Simulation summary

r2SCAN+rVV10 predicts that amorphous Sb28Ag20Se52 (remark: a learned potential made the glass) has a material density of 5.928 g cm⁻³, a Young's modulus (Y) of 23.9 GPa, a mean coordination of 3.55, a mean nearest-neighbour bond distance of 2.698 angstrom and an energy of formation of -0.157 eV atom⁻¹.